We ran MACE-MPA-0 (machine-learned potential) on Ag2LaNdO4 (I-4m2) and found that its lowest optical phonon at the zone centre (negative if imaginary) is -29.51 cm⁻¹.
When TiSnS4 (titanium tin sulfide) (I-4) is calculated with PET-OMAD-S (machine-learned potential), the lowest optical phonon at the zone centre (negative if imaginary) is 74.69 cm⁻¹.
We ran PBEsol on GaAl2As3 (gallium aluminum arsenide) (P3m1) (on the lattice of GaAl2P3) and found that its lowest optical phonon at the zone centre (negative if imaginary) is 46.20 cm⁻¹.
When TeMoO6 (P4mm) (on the lattice of WMoO6) is calculated with r²SCAN, the lowest optical phonon at the zone centre (negative if imaginary) is -121.1 cm⁻¹.
When Cd3Bi2S2Cl8 (C2/m) is calculated with PBE+D3, the lowest optical phonon at the zone centre (negative if imaginary) is -26.00 cm⁻¹.
When ZnSiN2 (P-6m2) is calculated with LDA, the lowest optical phonon at the zone centre (negative if imaginary) is -220.9 cm⁻¹.
When FeNbO2Se2 (Cmmm) is calculated with CHGNet 0.3.0 (machine-learned potential) (remark: not the ground state), the lowest optical phonon at the zone centre (negative if imaginary) is -156.0 cm⁻¹.
We ran SevenNet-0 (machine-learned potential) on intermetallic CoCuIn2 (P4/mmm) (remark: not the ground state; doubtful: it relaxed to a cell whose proportions differ from the given one's by over 8%) and found that its lowest optical phonon at the zone centre (negative if imaginary) is 84.08 cm⁻¹.
When Ga3Al3N3As2P (P31m) is calculated with PET-OMat-S (machine-learned potential), the lowest optical phonon at the zone centre (negative if imaginary) is 94.38 cm⁻¹.
When a freestanding sheet of AlBSb2 is calculated with PET-OMat-S (machine-learned potential), the lowest optical phonon at the zone centre (negative if imaginary) is -99.57 cm⁻¹.
We ran MACE-MPA-0 (machine-learned potential) on W2MoSi6 (C222) (+0.8% biaxial strain in the (100) plane) and found that its lowest optical phonon at the zone centre (negative if imaginary) is 121.8 cm⁻¹.
When La2PtAlPb2 (Imm2) is calculated with PET-OMAD-S (machine-learned potential), the lowest optical phonon at the zone centre (negative if imaginary) is -76.53 cm⁻¹.
When PtS2 (platinum sulfide) (P-3m1) (+1% biaxial strain in the (0001) plane) is calculated with PBE+D3(BJ), the lowest optical phonon at the zone centre (negative if imaginary) is 289.3 cm⁻¹.
When B6NSb5 (P3m1) is calculated with PET-OMat-S (machine-learned potential), the lowest optical phonon at the zone centre (negative if imaginary) is -295.7 cm⁻¹.
When intermetallic BaAl2 (P4/nmm) is calculated with PBE, the lowest optical phonon at the zone centre (negative if imaginary) is 77.01 cm⁻¹.
We ran PBEsol on intermetallic NiCu2Al (F-43m) (at 3 GPa) and found that its lowest optical phonon at the zone centre (negative if imaginary) is 181.1 cm⁻¹.